At the r2SCAN+rVV10 level, the ligand transfer F* + HCOOH → HCOO* + HF, which hands HCOO to a top Ga atom (originally bonded to 3 F and 2 O) on fluorinated β-Ga2O3(010), with 11.6 F per nm² (1.37 nm² cell) (remark: not checked against measurements; the product has a lower form; the surface is metastable, as it has a lower form) shows a reaction energy from the separated reactants to the separated products of -0.68 eV and an energy to desorb the gaseous product of 1.00 eV.